DFT results

Q: What does DFT (r2SCAN) give for an Ag_i center in hafnium orthosilicate (space group I41/amd) (remark: this charge state isn't settled)?
A: The net atomic charge of Ag from Bader analysis, defect charge state -3 is -0.19 e and the net atomic charge of Ag from Bader analysis, defect charge state -4 is -0.12 e.